{"compound": "single In atom adsorbed at a close-packed step of Mo(110)", "method": "r2SCAN+rVV10", "remark": "the slab's magnetism may be an artefact", "distance to the nearest Mo atom (at the step's foot) [Å]": 2.83, "Bader charge (at the step's foot) [e]": -0.06, "magnitude of its Hirshfeld spin moment (at the step's foot) [μB]": 0.00}